Computed values

Compound  Symmetry  Case  Theory  Remark  ΔE_sub [eV]
Y3Cu2Ga9  No. 12  cadmium-on-gallium substitution (Cd_Ga) (6-fold site), on 1 of 18 sublattice sites  HSE06  doubtful: it includes the strain energy of another functional's geometry  0.4
Pt2Al3  P-3m1  Zr substituting for Al (6-fold site), 1 in 18  r2SCAN  -  1.2